Formula; Case; Method; Remark; Shortest bond length between an N atom of the adsorbate and an Ti atom of the surface [Å]
benzotriazole adsorbed on TiN(111), with a full layer of O in the places of the next N; coverage 1.08 per nm², intact; vdW-DF2; "an idealized termination; a bond of the surface opens"; 2.18